Computed values

barium hexafluorohafnate in R-3m, no. 166 by DD-r²SCANH → computed smallest direct gap 12.39 eV